Simulation summary

## NbAl3 [No. 139], Mo impurity, chemical-potential range limited by precipitation of the pure elements or by vacancies forming spontaneously, without other compounds as competing phases
optB86b-vdW on r²SCAN geometries results
remark: the same calculation in r2SCAN missed its lab check; this route is in doubt
equilibrium activation energy Q for diffusion via Al vacancies in the Nb-rich limit, measured from its lowest-energy site: 3.25 eV
equilibrium activation energy Q for diffusion via Al vacancies in the Al-rich limit, measured from its lowest-energy site: 6.05 eV

## Si2N2O [Cmc21], F on O's site next to P on Si's site, charge +1, spin 1/2, about C1 symmetry, nucleus: F with 1 Si at 1.60 Å, part of the defect, 2.86 Å from the atom with the most spin
HSE results
remark: in a test radical the isotropic part was over 25% off the all-electron value
smallest-magnitude principal value of the ¹⁹F hyperfine tensor: 2.20 MHz
principal fluorine-19 hyperfine coupling of intermediate magnitude: 2.24 MHz
principal value of A(¹⁹F) with the largest magnitude: 5.68 MHz
core-polarization contribution to the isotropic ¹⁹F hyperfine constant: 0.38 MHz